{"compound": "TiVS₄", "space_group": "No. 164", "method": "rVV10", "remark": "without LO-TO splitting", "highest-frequency Γ mode without LO–TO splitting [1/cm]": 384}
{"compound": "PbS", "space_group": "P63mc", "system": "+2% biaxial strain in the (0001) plane", "method": "r²SCAN-L", "effective mass of electrons [m₀]": 0.24, "experimental value": "unstrained PbS (halite, Fm-3m): electron mass = 0.16 m_e"}
{"compound": "YZnIn", "space_group": "No. 187", "method": "hybrid DFT (HSE06)", "remark": "doubtful: it includes the strain energy of another functional's geometry", "energy relative to the C2/m phase [meV atom⁻¹]": -7.15}
{"compound": "phosphorus(III) fluoride", "space_group": "No. 40", "system": "P = 2 GPa", "method": "HSE06+D3", "cell parameter a [Å]": 7.532, "cell parameter along the b axis [Å]": 7.867, "lattice constant c [Å]": 4.095, "density [g/cm³]": 2.408, "average nearest-neighbor distance [Å]": 1.576, "shortest center-to-vertex distance in the P coordination polyhedron [Å]": 1.575}
{"compound": "Pb₂ZrSnO₆", "space_group": "No. 25", "system": "ε_biax = +1% in the (001) plane", "method": "DFT (r2SCAN)", "remark": "doubtful", "harmonic mean of the directional hole effective masses [m₀]": 1.386}
{"compound": "Pt₅CuP", "space_group": "No. 123", "method": "optPBE-vdW", "ΔE_f [eV/atom]": -0.2}
{"compound": "C₅H₅BrNO₄Re", "space_group": "No. 2", "system": "P = 1 GPa", "method": "rVV10", "remark": "without LO-TO splitting", "highest-frequency Γ mode without LO–TO splitting [1/cm]": 3246}
{"compound": "B₂AsP", "space_group": "No. 115", "method": "GFN1-xTB (tight binding)", "single-crystal elastic constant C13 [GPa]": 91.07, "single-crystal elastic constant C33 [GPa]": 295.4, "single-crystal elastic constant C44 [GPa]": 155.4, "ν_VRH": 0.177, "Vickers hardness (empirical model) [GPa]": 19.90, "speed of sound (longitudinal, polycrystalline) [km s⁻¹]": 8.906}